Computed values

Calculations on a surface Al atom (bonded to 3 O, and to Cl of the adsorbate; 1.7 Å below the adsorbate-free surface's top heavy atom) beside reacted BCl3 (split into BCl2 (on O) and Cl (on Al)) on hydroxylated α-Al2O3(0001) surface with 5.1 terminal and 5.1 bridging OH groups per nm² (coverage 0.73 per nm²) with HSE06 ΔSCF on r2SCAN+rVV10 geometries (remark: its lab check passed, but had no case like this; other products may be lower) yield a core-level Al 2p3/2 binding-energy shift (relative to the substrate's own line) of 0.01 eV.